When In3Sc (I4/mmm, #139) (on the lattice of YIn3) is calculated with LDA, the calculated VBM–CBM gap is 0.0 eV. We ran PBEsol on Ag2Te3Mo3O16 (C2) and found that its calculated VBM–CBM gap is 1.6 eV. Experimentally, it has a band gap of 2.85 eV. We ran HSE06 on Y2ZrScP2 (Immm) and found that its calculated VBM–CBM gap is 0.0 eV. When As4BeCdSn2 (I-4, #82) is calculated with PBEsol (remark: doubtful: the gap is so narrow that the bands may be crossed or inverted), the calculated VBM–CBM gap is 0.1 eV.